DFT results

## triclinic Ge2SnSiO8 (space group P1)
SevenNet-0 (machine-learned potential) results
Debye characteristic temperature from elastic data: 291.5 K

## trigonal In6P3SbAs2 (space group P31m), (10-10) facet, 19.2 Å thick
r²SCAN+rVV10 results
E_surf: 0.6 J m-2

## triclinic InAl4Sb5 (space group P1), neutral V_Al defect (site 3 of 4), periodic cell with 30 atoms
r2SCAN results
remark: doubtful
total spin moment m_s of the cell: 1 μB

## In2Ga3P3As2 (space group Cm)
LDA results
calculated max. energy gap near E_F: 0.776 eV
calculated HOMO-LUMO gap: 0.776 eV

## rhombohedral BiSbSe3 (space group R3m), ultrathin sheet, 1 layer thick
optB86b-vdW results
valence band maximum below the vacuum level: 5.8 eV

## orthorhombic zirconium monogermanide (space group Pnma), (100) facet, 3.5 Å thick
PBE results
mean density of states in a window of roughly ±0.2 eV centred on E_F: 0.838 states/eV per atom

## ScYO3 (space group R3c)
LDA results
heat of formation: -4.0 eV per atom

## InGaAlP3 (space group Cm)
r2SCAN results
excess enthalpy over a mechanical mixture of Imm2 Ga2AlP3 and Imm2 In2AlP3: 7.167 meV per atom

## orthorhombic In2AlAs2Sb (space group Imm2)
SevenNet-0 (machine-learned potential) results
Debye characteristic temperature from elastic data: 202.8 K

## CuPN2 (space group I-42d)
LDA results
heat of formation: -0.4 eV per atom

## orthorhombic MnCoB2 (space group Pmn21), (100) facet, 6.0 Å thick
PBE results
work function Φ: 4.9 eV

## monoclinic In3Al2P4As (space group Cm), neutral V_P defect (site 2 of 4), vs. pure elements, 30 atoms/cell
PBEsol results
formation energy: 2.7 eV

## AuInTe2 (space group P3m1), (11-20) surface, 6.8 Å film
PBEsol results
valence band maximum below the vacuum level: 5.1 eV

## monoclinic ScIn4AlN6 (space group Cm), neutral Cu_i defect, periodic cell with 36 atoms
PBE results
displacement d_max of the most displaced host atom: 0.683 Å

## Mg3La (space group Fm-3m)
PBE results
calculated energy band gap: 0.0 eV
observed: band gap 0 eV (a metal, no gap)

## wilkmanite (trinickel tetraselenide), (001) facet, 10.5 Å thick
PBEsol results
mean density of states in a window of roughly ±0.2 eV centred on E_F: 0.680 states/eV per atom

## HgZn3S4 (space group P-4m2), Bi substituting for S (next to 4 Zn), under +1.2% of biaxial strain in the (001) plane (on the ordered crystal's own axes), 1 in 16
PBEsol results
lattice constant a: 3.903 Å
c-axis length: 11.19 Å
mean dopant-site bond length (CN = 4): 2.617 Å
volume change per atom: 2.578 %

## AuCu3-type NdPt3
LDA results
total magnetic moment per atom: 0.7 μ_B/atom

## orthorhombic Sr2Ca2SiGe (space group Pmn21), (100) facet, 9.8 Å thick
PBEsol results
valence band maximum below the vacuum level: 2.9 eV

## orthorhombic WSnSe4 (space group Imma)
optB88-vdW results
mean atomic volume: 27 Å^3/atom

## Bi6Te5Se (space group P3m1)
PBE+D4 results
mean atomic volume: 33 Å^3/atom

## beta-trisilicon tetranitride, C_N defect (site 2 of 2), on 1 of 24 sublattice sites
LAK results
total spin moment m_s of the cell: 1 μB
largest atomic spin magnetic moment: 0.396 μB

## tetragonal Ba2Ca2Hf3TiO12 (space group P-4)
LDA results
mean atomic volume: 13 Å^3/atom

## rhombohedral KYF2I2 (space group R3m), ultrathin sheet, 1 layer thick
r2SCAN results
remark: doubtful
work function Φ: 6.7 eV